DFT results

## β-trisilicon tetranitride, Au interstitial (Au_i)
DD-RSH-CAM results
remark: a lower state may be missing; spin-orbit coupling matters here, and is left out; less sure for a partly filled d or f shell; a charge may not be stable; the carriers may be the host's own; this method missed its lab check
transition level above valence band (+2/+1): 0.07 eV
transition level below conduction band (+2/+1): 6.82 eV